First-principles data

[r2SCAN] KRu2Ge2 (I4/mmm): formation energy = -0.13 eV per atom
[r2SCAN] Cr2NbSbO8 (Imm2): formation energy = -2.33 eV per atom
[r2SCAN] Na2TiCl4 (Pbam): formation energy = -1.95 eV per atom
[r2SCAN] LuNi3S4 (Pm-3n), no spin: formation energy = -0.93 eV per atom
[PBE] RbSrCoH6 (P63mc): formation energy = -0.34 eV per atom
[PBE] monoclinic bismuth oxide: formation energy = -1.12 eV per atom; vs experiment: formation enthalpy -573.9 kJ/mol (α (bismite), 298 K)
[PBEsol] Heusler Ni2FeAl: formation energy = -0.30 eV per atom
[PBE] Sc3Pt5 (Cmmm): formation energy = -1.13 eV per atom
[PBE] SrFe2P4 (I4/mmm): formation energy = -0.66 eV per atom
[HSE06] Tl2CdGeTe4 (I-42m): formation energy = -0.34 eV per atom
[r2SCAN+rVV10] Sr(BrO3)2·H2O (C2/c): formation energy = -0.86 eV per atom; vs experiment: formation enthalpy -1014 kJ/mol for Sr(BrO3)2(H2O) (monoclinic)
[PBE] Ir2VAl (Fm-3m): formation energy = -0.56 eV per atom
[r2SCAN+U] Ca2Cr2O5 (Ima2): formation energy = -2.68 eV per atom
[PBE] bismuth oxyfluoride (BiOF) (Imm2): formation energy = -1.72 eV per atom
[PBE] Li7CuO2(O2)4 (C2/m): formation energy = -1.16 eV per atom
[r2SCAN+rVV10] LiScBr4 (P2/c): formation energy = -1.85 eV per atom